{"formula": "Mn₄InGaC₂", "sg": "P6̄m2", "xc": "r²SCAN", "electronic density of states at the Fermi level N(E_F) [per eV per atom]": 0.36}
{"formula": "Mn₅VO₁₂", "sg": "C2/m", "xc": "r²SCAN+U+rVV10", "effective mass of holes within the layers [m_e]": 7.6, "density of states effective mass of holes [m_e]": 12, "N_v at 300 K [per cm³]": 9.8e+20, "spacing between the uppermost valence band and the next one of like spin [eV]": 0.88, "splitting between the highest spin-up and highest spin-down valence states [eV]": 1.12}
{"formula": "RbHgFe₂I₈", "sg": "P1", "xc": "r²SCAN+U+rVV10", "E_above_hull [meV atom⁻¹]": 88, "density ρ [g/cm3]": 4.54, "spin-orbit-corrected formation energy per atom [eV per atom]": -0.498}
{"formula": "Cs₂VOF₅", "sg": "I4mm", "xc": "r²SCAN", "calculated smallest valence-to-conduction band separation at the same k-point [eV]": 3.32}
{"formula": "Ni₆ZnAl", "sg": "P6̄m2", "xc": "r²SCAN", "nickel 3d occupation number per atom": 8.9, "Ni 3d-band center vs. E_F (occupied states) [eV]": -2.04, "zinc 3d occupation number per atom": 10, "Zn 3d-band center vs. E_F (occupied states) [eV]": -7.26, "aluminum 3p occupation number per atom": 2.6, "Al 3p-band center vs. E_F (occupied states) [eV]": -4.20}
{"formula": "SrV₂F₆", "sg": "P3̄1m", "xc": "r²SCAN+U", "unsigned quadrupole coupling constant (QCC) of V [MHz]": 0.452, "highest V NQR frequency [MHz]": 0.097, "fluorine electric field gradient (V_zz) [×10²¹ V/m²]": -4.62, "F-site field-gradient asymmetry parameter": 0.24}
{"formula": "Fr₂CuMnCl₆", "sg": "I4/mmm", "xc": "r²SCAN+U+rVV10 shifted to the HSE06 gap", "long-wavelength index of refraction": 2.09, "optical dielectric constant": 4.35, "index of refraction n for 589 nm light": 2.74, "Δn (long-wavelength limit)": 0.329, "Δn(589 nm)": 1.057, "E_onset (direct absorption, α = 1/μm) [eV]": 1.90}
{"formula": "PdPt₄B", "sg": "C2/c", "xc": "r²SCAN", "perceptual lightness L*": 83, "CIELAB a*": 1, "yellowness (b*)": 8, "chroma in the CIE L*a*b* colour space": 8}
{"formula": "Ni2PdCuN", "sg": "P4/mmm", "xc": "r²SCAN", "formation energy per atom [eV per atom]": 0.0}
{"formula": "CsNaPo", "sg": "P4/nmm", "xc": "r²SCAN+rVV10", "E_above_hull [meV atom⁻¹]": 0.0, "atomization energy per atom [eV per atom]": 2.55, "density ρ [g/cm3]": 4.80, "spin-orbit-corrected formation energy per atom [eV per atom]": -1.033}
{"formula": "Ti₃MoPd", "sg": "Cmcm", "xc": "r²SCAN", "unsigned quadrupole coupling constant (QCC) of Pd [MHz]": 43.8, "highest Pd NQR frequency [MHz]": 13.0}
{"formula": "Li5URh6", "sg": "Cmmm", "xc": "r²SCAN", "Bader volume averaged over Li sites [Å^3]": 2.9, "Bader volume averaged over U sites [Å^3]": 16.9, "Bader volume averaged over Rh sites [Å^3]": 21.4}
{"formula": "Ca3Si2P4", "sg": "P21/c", "xc": "r²SCAN", "mean net atomic charge of Ca from Bader analysis [e]": 1.46, "mean net atomic charge of Si from Bader analysis [e]": 1.49, "mean net atomic charge of P from Bader analysis [e]": -1.84}
{"formula": "CePa3Se8", "sg": "R-3m", "xc": "r²SCAN+rVV10", "selenium 4p occupation number per atom": 4.4, "Se 4p-band center vs. E_F (occupied states) [eV]": -3.31}
{"formula": "La₂O₂(O₂)", "sg": "Immm", "xc": "r²SCAN shifted to the HSE06 gap", "long-wavelength index of refraction": 1.91, "optical dielectric constant": 3.66, "index of refraction n for 589 nm light": 1.94, "Δn (long-wavelength limit)": 0.036, "Δn(589 nm)": 0.039, "V-number": 41}
{"formula": "Li₃CuO₂F₂", "sg": "Cmmm", "xc": "r²SCAN", "calculated smallest valence-to-conduction band separation at the same k-point [eV]": 1.38}